Computed values

When Taᵢ in orthorhombic TiSi (Pnma) is calculated with optB86b-vdW on r2SCAN geometries (remark: not checked against measurements; it pushes an atom of Ti off its site), the solution energy of Ta relative to bulk Ta is 5.38 eV. We ran rev-vdW-DF2 on NiCl adsorbed on Ni-terminated δ-Ni₂Si(100) (axes b < a < c) precovered with 15.3 Si per nm² (cell cross-section 1.05 nm^2) (remark: a bond is so stretched that an adsorbate may be little more than its pieces) and found that its sum of net atomic Bader charges over the adsorbate is -0.93 e, its work function shift upon adsorption is 0.16 eV and its highest unscaled harmonic adsorbate frequency ω_max is 263 cm-1. When a C atom (in C2H5Zn; bonded to 2 H, C and Zn) of the adsorbed product of the step C-H* + ZnEt2 → C-ZnEt* + C2H6 on diamond(111), with one H on each top C atom (coverage 1.14 × 10¹⁴ cm⁻²) is calculated with r2SCAN ΔSCF on r2SCAN+rVV10 geometries (remark: its lab check passed, but had no case like this; the product may have lower forms), the C 1s binding energy (referenced to the vacuum level of the adsorbate-free surface, calibrated to one measured line) is 287.91 eV, the C 1s BE shift from the substrate signal is -0.29 eV, the C 1s CLS in the initial-state approximation, relative to the substrate peak is -0.85 eV and the core-hole screening contribution to the C 1s BE shift relative to the substrate signal is 0.56 eV. We ran r2SCAN on HSE06 geometries on As on Si's site next to S on Si's site in diamond cubic Si (Fd-3m) (charge 0, spin 1/2, about Cs symmetry) (remark: the cell is far too small for this state) and found that its net unpaired spin on all arsenic atoms combined is 0.01 electrons, its net unpaired spin on all sulfur atoms combined is 0.02 electrons and its net unpaired spin on all silicon atoms combined is 0.97 electrons. We ran rev-vdW-DF2 on the decomposition of MoO₂Br₂* to MoOBr₂* + O* over silicon-terminated tetragonal MoSi₂(112) with preadsorbed bromine (6.5 atoms/nm²) (cell cross-section 1.24 nm^2) (remark: this method missed its lab check on clean surfaces' barriers; the layer has a lower arrangement that the search missed; the saddle has no imaginary mode on a rigid slab; the surface itself rearranges) and found that its transition-state energy relative to the gas-phase reactant is -0.80 eV and its change in transition-state energy from the clean surface, with both energies relative to the gas is 1.96 eV. When Cd_{In} in bixbyite In₂O₃ (C2 site of the In sublattice, net charge -1, 1x10^20 defects per cm^3, ignoring scattering by free electrons and holes) is calculated with PBEsol (partly with r2SCAN force constants) + T-matrix and Boltzmann transport (remark: the same calculation in r2SCAN missed its lab check on dopants that give free carriers; the defect's scattering is probably a little low), the κ_L (300 K, boundary MFP 20 nm) is 3.50 W m-1 K-1, the κ_L (300 K, boundary MFP 100 nm) is 5.85 W m-1 K-1 and the κ_L (300 K, boundary MFP 1000 nm) is 9.85 W m-1 K-1. When a surface O atom (bonded to 2 H and La; donating 2 H bonds to O; 0.5 Å above the adsorbate-free surface's top heavy atom) beside reacted acetylacetone (enol) (split into C5H7O2 (on La) and H (on O)) on hydroxylated hexagonal La2O3(0001), with 10.0 OH per nm² (coverage 0.83 per nm²) is calculated with HSE06 ΔSCF on r2SCAN+rVV10 geometries (remark: its lab check passed, but had no case like this; one of several forms of this termination; the surface is metastable, as it has a lower form; the substrate's O line converged slowly; other products may be lower; a little less sure, as it converged slowly), the O 1s BE shift from the substrate signal is 4.42 eV. We ran optB88-vdW//rev-vdW-DF2 on MoBr₄* → MoBr₃* + Br* on Mo(110) precovered with 10.7 NH/nm² (cell cross-section 1.12 nm^2) (remark: the same calculation in rev-vdW-DF2 missed its lab check on clean surfaces' barriers; the clean surface's value is doubtful) and found that its change in transition-state energy from the clean surface, with both energies relative to the gas is 3.15 eV. When the reaction AsH3(g) → AsH2* + H* (dissociative adsorption) at the two atoms of one dimer (bare As and bare As) on clean c(4×4)β-reconstructed AlAs(001) surface (block-centre dimer, cell 1.28 nm²) is calculated with rev-vdW-DF2//r2SCAN+rVV10 (remark: r2SCAN+rVV10 missed its lab check on barriers), the transition-state energy above the adsorbed reactants is 1.53 eV, the E(TS) − E(separated reactants) is 1.29 eV and the overall E_a (max. rise from any state to a later state) is 1.53 eV. We ran LAK on r2SCAN geometries on an O atom (of a hydroxyl; neighbours Zn at 2.00 Å (which has 3 O), Zn at 2.10 Å (4 O), Zn at 2.20 Å (5 O); H at 0.990 Å; 0.99 Å from the defect) at interstitial H (charge -1; as a hydroxyl; nearest metals Zn at 2.3 Å, Zn at 2.4 Å, Zn at 2.6 Å, Ga at 2.6 Å and Zn at 2.6 Å) in amorphous Ga-Zn oxide (Ga:Zn = 1:5) (remark: such values missed their lab check; a learned potential made the glass; metals trap two of the electrons, and in HSE06 such forms are almost never as stable as charge +1; includes a lasting rearrangement of the glass) and found that its ¹⁷O quadrupolar coupling constant C_Q is -4.29 MHz and its quadrupolar asymmetry parameter η_Q is 0.64. We ran r2SCAN on an O vacancy holding one H (charge +1) in amorphous In-Zn oxide (In:Zn = 1:5) (remark: not checked against measurements; a learned potential made the glass; without the cell's charged background, about 0.2 eV higher per unit of positive charge; with the core hole its sign may differ; some sites include a lasting rearrangement of the glass) and found that its average over 19 defect sites of the mean initial-state O 1s core-level binding-energy shift of O atoms within 4 Å of the defect, relative to the same atoms without the defect is 0.09 eV, its initial-state O 1s ⟨E_B(with defect) − E_B(without defect)⟩ over the same O atoms within 4 Å of the defect (minimum of 19 sites) is -0.21 eV and its initial-state O 1s binding energy shift (averaged over O atoms within 4 Å of the defect, relative to the same atoms in the defect-free structure, maximum of 19 sites) is 0.24 eV. When a Ga atom (bonded to 2 N at 1.92 to 1.95 Å and 2 O at 1.93 to 1.97 Å; 1.8 Å from the defect's centre; 0.9 Å into the GaN from the interface at the Ga face (0001) of GaN) at an N vacancy (charge +3; 1.5 Å into the GaN from the interface at the Ga face (0001) of GaN) in a stack of Al₂O₃/GaN(0001) stack is calculated with r2SCAN ΔSCF on HSE06 geometries (remark: atoms' shifts narrowly missed their lab check; one small model of the interface; the glass has partly ordered; includes a wider rearrangement of the stack; atoms move off their sites), the Ga 2p binding energy minus its average over interior sites of the GaN without the defect is 1.86 eV. We ran r2SCAN on an In atom (bonded to 6 O; 3.57 Å from the defect) at an O vacancy (charge +2; the missing O was bonded to 1 In and 2 Ga; nearest metals Ga at 2.1 Å, Ga at 2.2 Å, In at 2.8 Å, In at 3.4 Å and In at 3.5 Å) in amorphous mixed oxide of indium, gallium and zinc in the atomic proportions 3:1:1 (remark: such values missed their lab check, which had only other elements; a learned potential made the glass; the sign means little, as η is near 1) and found that its ¹¹⁵In quadrupolar coupling constant C_Q is 171 MHz and its quadrupolar asymmetry parameter η_Q is 0.91. We ran PBEsol ΔSCF on r2SCAN+rVV10 geometries on a surface Si atom (bonded to 3 C, and to S of the adsorbate; 0.1 Å below the adsorbate-free surface's top heavy atom) beside intact adsorbed EtSH on bare 4H-SiC(11-20) (coverage 0.93 per nm²) (remark: its lab check passed, but had no case like this; at best metastable, as a reacted form is lower) and found that its Si 2p3/2 binding energy (referenced to the vacuum level of the adsorbate-free surface, calibrated to one measured line) is 105.66 eV and its Si 2p3/2 BE shift from the substrate signal is 0.09 eV. We ran rev-vdW-DF2//r2SCAN+rVV10 on the reaction 1/2 F2(g) → F(surface) on initially unpassivated niobium (110) surface with fluorine adsorbed to an areal density of 6.5 atoms/nm² (0.92 nm^2 surface supercell) (remark: r2SCAN+rVV10 missed its lab check) and found that its mean energy of reaction for building up this coverage from zero is -4.79 eV and its mean energy of reaction for raising the coverage from 4.3 per nm² to this value is -4.83 eV. We ran r2SCAN with semicore states on an O atom (bonded to 4 In at 2.08 to 2.43 Å) in amorphous mixed oxide of indium, gallium and zinc in the atomic proportions 2:3:1 (pristine, quenched model 5) (remark: such values missed their lab check; a learned potential made the glass) and found that its ¹⁷O quadrupolar coupling constant C_Q is 2.79 MHz.